Calculated properties

With ωB97M-V//r2SCAN+rVV10 with a CCSD(T) cluster correction, we obtain for the reaction MoO2Br* + H2 → MoHO2* + HBr on β-Si3N4(0001) with 6.0 OH and 6.0 NH per nm², carrying the product of O-H* + MoO2Br2 → O-MoO2Br* + HBr (A = 1.50 nm² per cell) (remark: not checked against measurements; the reference surface relaxed to a lower form; the slab has a lower form) an energy of the transition state with respect to the separated reactants of 1.41 eV and an E(adsorbed products) − E(separated reactants) of 0.99 eV. With rev-vdW-DF2//r2SCAN+rVV10, we obtain for the reaction MoF6 → MoF5* + F* at a full inhibitor layer of acetic acid (bound by AcOH + OH* → C2H3O2* + H2O; 3.4 per nm²) on amorphous SiO2 with 4.1 OH per nm² (1.45 nm² cell) (remark: not checked against measurements; an unconfirmed saddle; one patch of a glass that a learned potential made; the slab has a lower form) an energy of the transition state with respect to the separated reactants of 1.16 eV and an activation barrier relative to the adsorbed state of 1.41 eV.